Computed values

At the SevenNet-l3i5 (machine-learned potential) level, tetragonal La2Mn2O3Se2(100) (space group I4/mmm, no. 139) (6.0 Å film) (remark: not the ground state) shows an E_surf of 0.74 J m-2.
According to r²SCAN, tetragonal La2YNi(110) (space group P4mm, no. 99) (9.8 Å film) has an E_surf of 0.76 J m-2.